Simulation summary

Q: What does optB88-vdW//rev-vdW-DF2 give for CCCHCHCO* → CHCHCC* + CO* on Rh(100) (remark: the same calculation in rev-vdW-DF2 missed its lab check)?
A: The activation barrier from the adsorbed reactant is 0.56 eV.

Q: What does r2SCAN give for Zn replacing Ti at the (131) twin boundary in C54-phase TiSi2 (on the Ti site 2.6 Å from the boundary plane, 1 solute atom per 0.73 nm², a < b < c setting) (remark: not checked against measurements)?
A: The segregation energy from a substitutional site in bulk TiSi2 (negative if bound) is 0.04 eV.

Q: What does HSE06 give for Ga incorporated on the Zr sublattice neighboring a vacant O site in monoclinic zirconium(IV) oxide (space group P21/c) (charge -2, spin 1/2, on the O site with 3 Zr at a mean 2.09 Å, about C1 symmetry, nucleus: Zr with 7 O at 2.09 to 2.27 Å, 3.36 Å from the atom with the most spin) (remark: hardly checked against measurements for such a metal; the orbital term is left out, and may be large; the isotropic part lacks core polarization)?
A: The axial ⁹¹Zr hyperfine coupling b (A∥ = a + 2b) is -3.15 MHz.

Q: What does r2SCAN on HSE06 geometries give for W incorporated on the Hf sublattice neighboring an O interstitial in m-hafnium(IV) oxide (charge +1, spin 1/2, about C1 symmetry, nucleus: W with 7 O at 1.87 to 2.29 Å, part of the defect, 3.72 Å from the atom with the most spin) (remark: transition-metal guests' couplings missed their lab check; this charge is never the stable one; the isotropic part lacks core polarization; in a test radical the isotropic part was over 25% off the all-electron value)?
A: The axial ¹⁸³W hyperfine coupling b (A∥ = a + 2b) is -0.12 MHz.

Task: estimate the PBEsol result for an ordered alloy formed by replacing 1 out of every 16 Mo atoms with Cr in molybdenum (space group Im-3m) (charge-neutral Mo15Cr cell with Pm-3m symmetry, uniaxial tensile loading along [100], all other stress components relaxed to zero) (remark: not checked against measurements; earlier instabilities weren't tested).
Answer: ideal tensile strength (first peak of the true stress) 28.9 GPa, engineering tensile strain at the peak stress 11.8 % and change in the ideal tensile strength from the pure host's -4.0 %

Q: What does HSE06 on r2SCAN geometries give for a Ga atom (bonded to 4 O at 1.82 to 1.87 Å) (the lower in coupling of 2 such) in a-InGaZnO (In:Ga:Zn = 1:4:1) (quenched structure 8, no defects) (remark: such values missed their lab check; a learned potential made the glass)?
A: The quadrupole coupling C_Q of ⁷¹Ga is -5.1 MHz.

Task: estimate the r2SCAN result for migration of the N interstitial in trimolybdenum silicide (space group Pm-3n) (at the highest-energy saddle point for 3D diffusion, N coordinated by 1 Si and 3 Mo).
Answer: shortest N-Si distance 1.91 Å, shortest N-Mo distance 1.92 Å, distance of N from the nearest ideal Mo site 1.59 Å and length of N's hop 1.40 Å

Q: What does r2SCAN+rVV10 give for SiMe3(NMe2) adsorbed on α-quartz SiO2(10-10) with 7.6 vicinal silanols per nm² (molecularly adsorbed at 0.76 per nm²) (remark: at best metastable, as a reacted form is lower in r2SCAN+rVV10)?
A: The shortest hydrogen bond (O-H···N, from the surface's H to the acceptor) is 1.45 Å, the largest change in Si-N bond length on adsorption is 0.057 Å, the largest change in C-N bond length on adsorption is 0.023 Å and the largest change in C-H bond length on adsorption is -0.013 Å.

Q: What does r2SCAN give for an O atom (bonded to 2 In and 1 Ga; 2.89 Å from the defect) at an O vacancy holding one H (charge +1; as H on metal; the missing O was bonded to 1 In and 2 Ga; nearest metals Ga at 1.9 Å, In at 2.2 Å, Ga at 2.3 Å, Ga at 3.1 Å and Ga at 3.7 Å) in In-Ga-O in the amorphous phase (In:Ga at. ratio 1:2) (remark: such values missed their lab check; a learned potential made the glass)?
A: The quadrupole coupling C_Q of ¹⁷O is 6.29 MHz and the field-gradient asymmetry η is 0.21.

Q: What does RPBE//rev-vdW-DF2 give for Si2Cl6 adsorbed on the Co/Si-terminated (100) surface of CoSi at an acetylacetonate precoverage of 2.6 nm⁻² (1.56 nm² cell, acac: acetylacetonate) (remark: a rough estimate, and no saddle)?
A: The energy to press the molecule through the layer, relative to the gas is 1.94 eV.

Task: estimate the r2SCAN+rVV10//rev-vdW-DF2 result for the WCl/WSi2(112) adsorption system (tetragonal phase, Si-terminated, 12.1 Si/nm² preadsorbed) (A = 1.24 nm²) (remark: the same calculation in rev-vdW-DF2 missed its lab check on clean surfaces).
Answer: formation energy (against W(s), HCl(g) and H2(g)) -0.82 eV and change in adsorption energy from the clean surface (positive if weaker) 0.34 eV

Task: estimate the r2SCAN+rVV10 on rescaled rev-vdW-DF2 geometries result for an interstitial P atom beneath the Pd(100) surface (1.6 P nm⁻², minimum-energy site for 2.15 Å ≤ depth ≤ 4.3 Å) (remark: the same calculation in rev-vdW-DF2 missed its lab check on pure metals).
Answer: absorption energy (P taken from gaseous PH3 minus 3/2 H2, negative if exothermic) -1.49 eV and energy relative to P on the surface 1.60 eV

Task: estimate the HSE06 on r2SCAN geometries result for an O atom (bonded to 2 In and 1 Ga at 1.85 to 2.13 Å) in In-Ga-O in the amorphous phase (In:Ga at. ratio 3:1) (quenched structure 5, no defects) (remark: such values missed their lab check; a learned potential made the glass).
Answer: quadrupole coupling C_Q of ¹⁷O 4.26 MHz

Q: What does r2SCAN ΔSCF on r2SCAN+rVV10 geometries give for a C atom (bonded to 3 H and C; one of 2 alike) of intact adsorbed AlMe2(OiPr) on NH/TiN(111) (1 ML, bulk-continuation N sites) (adsorbed at an areal density of 1.08/nm²) (remark: not checked against measurements; an idealized termination; the hole is probably overscreened in this small cell)?
A: The core-level C 1s binding-energy shift (relative to C bonded to 3 H and C in gaseous AlMe2(OiPr), after adding the adsorbate-free surface's work function) is -2.23 eV and the final-state (screening) part of the C 1s shift (relative to C bonded to 3 H and C in gaseous AlMe2(OiPr), after adding the adsorbate-free surface's work function) is -1.17 eV.

Task: estimate the PBEsol on HSE06 geometries result for Ga incorporated on the Al sublattice neighboring a vacant Al site in theta-aluminum(III) oxide (space group C2/m) (charge -2, spin 1/2, on the Al site with 4 O at a mean 1.77 Å and the Al site with 4 O at a mean 1.77 Å, about C1 symmetry, nucleus: Al with 6 O at 1.84 to 1.97 Å, part of the defect, 3.54 Å from the atom with the most spin) (remark: the isotropic part lacks core polarization).
Answer: isotropic ²⁷Al hyperfine coupling a -1.86 MHz and axial ²⁷Al hyperfine coupling b (A∥ = a + 2b) 0.34 MHz

Q: What does optB88-vdW//rev-vdW-DF2 give for the reaction Ta(CH3)3Cl2* → Ta(CH2)(CH3)2Cl2* + H* on Al-terminated Al3Ta(110) precovered with 3.6 CH3CH(CH2)CH3 per nm² (A = 1.4 nm²) (remark: the same calculation in rev-vdW-DF2 missed its lab check on clean surfaces' barriers; the layer rearranges into a higher form than its reference, and a lower one may exist)?
A: The activation barrier from the adsorbed reactant is 1.65 eV and the energy of the transition state relative to the gas-phase reactant is 0.96 eV.